First-principles data

According to PBEsol ΔSCF on HSE06 geometries, an Al atom (bonded to 5 O at 1.80 to 2.00 Å; 2.6 Å from the defect's centre; 3.3 Å into the amorphous Al2O3 from the interface) at an O vacancy (charge +2; 3.1 Å into the amorphous Al2O3 from the interface) in a stack of a-HfO2 on a-Al2O3 (remark: atoms' shifts narrowly missed their lab check; one small model of the interface; atoms move off their sites; the defect has rebonded away from its first site; the frozen core made Al's shifts 12% off in test molecules) has an Al 2p BE shift (reference: mean peak position inside the amorphous Al2O3, defect absent) of 1.08 eV, an initial-state (IS) core-level shift ΔE_IS of Al 2p, with the mean binding energy inside the defect-free amorphous Al2O3 taken as zero of 1.15 eV and a core-hole relaxation contribution to the Al 2p chemical shift vs. the defect-free a-Al2O3 interior average of -0.07 eV.
At the r2SCAN ΔSCF on HSE06 geometries level, an Al atom (bonded to 4 O at 1.73 to 1.79 Å; 2.3 Å from the defect's centre; 3.4 Å into the amorphous Al2O3 from the interface) at an O vacancy with added H (charge +3; 3.4 Å into the amorphous Al2O3 from the interface) in a stack of a-Al2O3 on a-InGaZnO4 (remark: atoms' shifts narrowly missed their lab check; one small model of the interface; includes a wider rearrangement of the stack; atoms move off their sites; the passivant doesn't stay bonded at the defect; the frozen core made Al's shifts 12% off in test molecules) shows a defect-induced shift in the Al 2p binding energy of the same atom of 0.75 eV.
At the PBEsol ΔSCF on r2SCAN geometries level, a nearest-neighbor Al_Zr–Hf_Zr pair in baddeleyite (zirconium(IV) oxide) (charge -1, atom: Al with 6 O at 1.86 to 2.13 Å, part of the defect) (remark: such values missed their lab check, which had only other elements) shows a ΔE_B(Al 2p) relative to Al_Zr (q = -1) of 0.01 eV.
At the r2SCAN ΔSCF on HSE06 geometries level, an Al atom (bonded to 4 O at 1.72 to 1.90 Å; 3.2 Å from the defect's centre; 5.9 Å into the amorphous Al2O3 from the other interface) at an O vacancy (charge +2; 6.7 Å into the amorphous Al2O3 from the interface) in a stack of Al2O3-on-silicon system with (001) substrate orientation (remark: atoms' shifts narrowly missed their lab check; one small model of the interface; includes a wider rearrangement of the stack; atoms move off their sites; a final state kept from drawing electrons into an empty level; the frozen core made Al's shifts 12% off in test molecules) shows a defect-induced shift in the Al 2p binding energy of the same atom of 1.24 eV.
At the PBEsol ΔSCF on HSE06 geometries level, an Al atom (bonded to 4 N at 1.80 to 1.91 Å; 1.8 Å from the defect's centre; 1.4 Å into the Al0.25Ga0.75N from the interface at the N face (000-1) of Al0.25Ga0.75N) at an N dangling bond (backed by two Al and one Ga) (charge -1; 1.1 Å into the Al0.25Ga0.75N from the interface at the N face (000-1) of Al0.25Ga0.75N) in a stack of polar-oriented Al0.25Ga0.75N with SiO2 overlayers (remark: atoms' shifts narrowly missed their lab check; one small model of the interface; the frozen core made Al's shifts 12% off in test molecules) shows a defect-induced shift in the Al 2p binding energy of the same atom of -1.00 eV, an initial-state term of ΔE_B(Al 2p) relative to the same atom in the defect-free model of -0.98 eV and a contribution of final-state screening to the aluminum 2p XPS shift compared with the same atom without the defect of -0.02 eV.
At the r2SCAN ΔSCF level, a nearest-neighbor Y_Al–V_O pair in corundum (aluminum(III) oxide) (charge 0, atom: Al with 5 O at 1.84 to 2.01 Å, 1.9 Å from the defect) (remark: such values missed their lab check, which had only other elements) shows a binding-energy shift of the Al 2p photoemission peak from its position in the defect-free material of -0.89 eV, an initial-state component of the aluminum 2p XPS chemical shift, referenced to the defect-free host of -0.25 eV and a core-hole screening component of the aluminum 2p XPS chemical shift vs. the defect-free crystal of -0.64 eV.
At the r2SCAN ΔSCF level, a nearest-neighbor V_As–H_i pair in cubic aluminium arsenide (charge -2, atom: Al with 1 H at 1.84 Å, 2 Al at 2.66 to 2.67 Å and 3 As at 2.67 to 2.92 Å, part of the defect) (remark: such values missed their lab check, which had only other elements; one k-point can split like atoms by about 0.3 eV) shows a binding-energy shift of the Al 2p photoemission peak from its position in the defect-free material of -1.17 eV, an initial-state component of the aluminum 2p XPS chemical shift, referenced to the defect-free host of -0.96 eV and a core-hole screening component of the aluminum 2p XPS chemical shift vs. the defect-free crystal of -0.21 eV.
At the r2SCAN ΔSCF level, a nearest-neighbor Al_Mg–F_O pair in rock-salt magnesium monoxide (charge 0, atom: Al with 5 O at 1.92 to 2.22 Å, part of the defect) (remark: such values missed their lab check, which had only other elements) shows a ΔE_B(Al 2p) relative to Al_Mg (q = +1) of -2.53 eV, an initial-state contribution to the Al 2p core-level shift relative to substitutional Al on the Mg site in charge state +1 of -1.77 eV and an Al 2p XPS shift due to final-state effects (referenced to aluminum substituting for magnesium in the +1 charge state) of -0.76 eV.